When the etch step (*O)SiF3 + HF(g) + MeOH(g) → *OH + CH3OH(g) + SiF4(g) (HF breaking the last Si-O back bond, with MeOH as the proton's relay; once the site has reacted with 2 HF) on hydroxylated α-cristobalite SiO2(101) (4.9 OH/nm², single silanols) (1.63 nm² supercell) is calculated with transition-state theory on RPBE//r2SCAN+rVV10 (remark: r2SCAN+rVV10 missed its lab check on barriers; the saddle may be that of another motion; this method's largest rise lies between other states), the base-10 logarithm of the first-order rate constant in s⁻¹ for reaction of the adsorbed reactant at 25 °C is -4.8 and the base-10 logarithm of the first-order rate constant in s⁻¹ for reaction of the adsorbed reactant at 250 °C is 2.2.
When the reaction N-H* + ScCp3 → N-Sc(C5H5)2* + CpH (first ligand exchange) on (0001)-oriented beta-Si3N4 with surface concentrations of 6.0 NH2/nm2 and 6.0 NH/nm2 (1.50 nm² surface cell) is calculated with transition-state theory on r2SCAN+rVV10 (remark: this method missed its lab check on barriers), the log10 of the first-order rate constant in s⁻¹ for barrier crossing from the adsorbed state at 100 °C is -6.2, the log10 of the first-order rate constant in s⁻¹ for barrier crossing from the adsorbed state at 200 °C is -2.2, the log10 of the first-order rate constant in s⁻¹ for barrier crossing from the adsorbed state at 300 °C is 0.4 and the log10 of the first-order rate constant in s⁻¹ for barrier crossing from the adsorbed state at 400 °C is 2.3.